[DFT (PBEsol)] HfN8Sc3Ti4 (C2/m): average DOS within approximately ±0.4 eV of the Fermi level = 0.341 states/eV per atom, ΔH_mix relative to Sc3Hf5N8 (R-3m) and Sc3Ti5N8 (R-3m) = 16.51 meV per atom
[MS-B86bl] BrH3O, V_{Br}[0] in a sheet, 35-atom cell, from the pure elements (remark: doubtful: it includes the strain energy of another functional's geometry): defect formation enthalpy ΔHf = 3.75 eV
[r2SCAN meta-GGA] Ag2Cs2HfSe4 (C222): a = 6.337 angstrom, b = 14.49 angstrom, c lattice constant = 6.318 angstrom
[HSE06 hybrid DFT] CdNa2Se4Si(100) surface (I-4), 6.7 Å film: electron affinity (EA) = 3.20 eV
[DFT (PBEsol)] AgAlSc4Zn2(10-10) surface (R-3m), 5.5 Å film: surface formation energy = 1.51 J m-2
[DFT (PBEsol)] GdCd2 (P6/mmm): magnetization M = 2.48 Bohr magnetons per atom
[WC] CaGa2Ru(11-20) surface (R-3m), 10.5 Å film (remark: doubtful: it includes the strain energy of another functional's geometry): surface formation energy = 1.37 J m-2
[r2SCAN meta-GGA] AlC2Cr4In(11-20) surface (P-6m2), 4.3 Å film (remark: doubtful): workfunction = 4.25 eV